First-principles data

rev-vdW-DF2 predicts that the band of the antisymmetric stretch of H bonded to two Si (one mode per cell) at the reacting site after the step Si2H6(g) → Si2H5* + H* (at the two atoms of one dimer (bare Si and bare Ge)) on clean Si(001)-2×1 (2.4 nm² cell) (remark: not checked against measurements; the product may have lower forms) has an out-of-plane IR intensity per cell of 84 km/mol. r2SCAN+rVV10 predicts that the band of the torsion of CH3 bonded to C (one mode per cell) at the reacting site after the step O-H* + Mo(NtBu)2(NMe2)2 → O-Mo(NtBu)2(NMe2)* + HNMe2 on alpha-cristobalite SiO2 (101) surface carrying 4.9 × 10¹⁴ single silanols/cm² (1.6 nm² cell) (remark: not checked against measurements; the product may have lower forms) has an out-of-plane IR intensity per cell of 0.0 km/mol. r2SCAN+rVV10 gives the band of the antisymmetric N-C stretch of CH3 bonded to N (mixed with the skeletal bend at Si bonded to two C and two N; rock of CH3 bonded to N; one mode per cell) at the reacting site after the step N-H* + SiMe3(NMe2) → N-SiMe2(NMe2)* + CH4 on β-Si3N4(0001) with NH2 and NH coverages of 6.0 and 6.0 nm⁻² (1.5 nm² cell) (remark: not checked against measurements; the product may have lower forms) an out-of-plane IR intensity per cell of 4.0 km/mol.